First-principles data

| compound | symmetry | theory | result |
|---|---|---|---|
| Sr2YS3 | P-3m1, No. 164 | r²SCAN | lattice parameter along the a axis 4.103 Å; unit-cell edge length c 10.26 Å |
| Cu3SbS4 | P-43m, No. 215 | r²SCAN | lattice parameter along the a axis 5.373 Å |